{"compound": "monoclinic Zn5CdSTe3Se2", "space_group": "Pm", "method": "r²SCAN", "m_h* (harmonic average over directions) [m0]": 0.297}
{"compound": "monoclinic Hf2Al2O7", "space_group": "C2/m", "method": "GGA-PBEsol", "m_h* (harmonic average over directions) [m0]": 1.650}
{"compound": "rhombohedral TaRbBr6", "space_group": "R-3m", "system": "constrained to the RbTaCl6 lattice", "method": "LDA", "m_h* (harmonic average over directions) [m0]": 1.162}
{"compound": "BeHg2SeTe2", "space_group": "Imm2", "method": "r²SCAN", "remark": "doubtful", "m_h* (harmonic average over directions) [m0]": 0.108}
{"compound": "tetragonal Sr2Ca2PBiO", "space_group": "I4mm", "method": "GGA-PBEsol", "remark": "doubtful", "m_h* (harmonic average over directions) [m0]": 0.294}
{"compound": "triclinic C26H8Br2F14N2O4", "space_group": "P-1", "system": "at 1 GPa", "method": "r2SCAN+rVV10", "remark": "doubtful", "m_h* (harmonic average over directions) [m0]": 4.712}
{"compound": "orthorhombic TiCu2BaS4", "space_group": "I222", "method": "SCAN", "m_h* (harmonic average over directions) [m0]": 0.567}
{"compound": "CsScSe2", "space_group": "C2/c", "method": "r²SCAN", "m_h* (harmonic average over directions) [m0]": 1.456, "G_VRH [GPa]": 5.54, "E_VRH [GPa]": 14.45, "Poisson's ratio from the Hill-averaged bulk and shear moduli": 0.304, "isotropic aggregate V_P [km s⁻¹]": 2.354}
{"compound": "B8 BaO", "method": "r2SCAN+D4", "remark": "doubtful", "m_h* (harmonic average over directions) [m0]": 0.877}
{"compound": "monoclinic SnCaBr4", "space_group": "C2/m", "method": "TASK", "m_h* (harmonic average over directions) [m0]": 0.848}
{"compound": "monoclinic HgCa2O2Cl2", "space_group": "C2/m", "method": "MS2", "m_h* (harmonic average over directions) [m0]": 1.586}
{"compound": "tetragonal PbNa2SiSe4", "space_group": "I-42m", "method": "MVS", "m_h* (harmonic average over directions) [m0]": 0.850}
{"compound": "triclinic C7H3ClN2O2", "space_group": "P-1", "system": "(001) biaxial strain, ε = +0.75%", "method": "rVV10", "remark": "doubtful", "m_h* (harmonic average over directions) [m0]": 3.835}
{"compound": "triclinic C10H12P2O4", "space_group": "P-1", "system": "at 0.5 GPa", "method": "SOGGA11", "m_h* (harmonic average over directions) [m0]": 2.481}
{"compound": "triclinic C34H20F4O2", "space_group": "P-1", "system": "at 3 GPa", "method": "rVV10", "remark": "doubtful", "m_h* (harmonic average over directions) [m0]": 1.359}
{"compound": "C20H10N2", "space_group": "P-1", "system": "at 1.5 GPa", "method": "non-SCC DFTB+LJ (tight binding)", "remark": "doubtful", "m_h* (harmonic average over directions) [m0]": 7.659}